crystal, space group, case, functional, calculated VBM–CBM gap [eV], lab value
Sc2InAlO6, P-6m2, at 16 GPa, GW (G0W0@PBE), 4.65, -
cubic BaSnO3, Pm-3m, -, GLLB-SC, 2.90, band gap 3.1 eV (perovskite)
Zr10SiAsSb6, P-31m, -, DFT (PBE), 0.00, -
Ca2RuSnO6 (calcium ruthenium tin oxide), P4/mmm, -, SCAN, 0.00, -